Computed values

6-layer stack of BN in Ab Bc Ca Bc Ca Ab stacking, sites lettered from the bottom, anions in capitals; r2SCAN+rVV10 (remark: not checked against measurements); avg. ESP at layer 2 atoms minus avg. ESP at layer 1 atoms (bottom-up numbering): 143.3 mV; upward e⁻ transfer (layer 1 → layer 2): -3.27 ×10¹² cm⁻²; avg. ESP at layer 3 atoms minus avg. ESP at layer 2 atoms (bottom-up numbering): 122.5 mV; upward e⁻ transfer (layer 2 → layer 3): -3.24 ×10¹² cm⁻²; avg. ESP at layer 4 atoms minus avg. ESP at layer 3 atoms (bottom-up numbering): -117.4 mV; upward e⁻ transfer (layer 3 → layer 4): 3.31 ×10¹² cm⁻²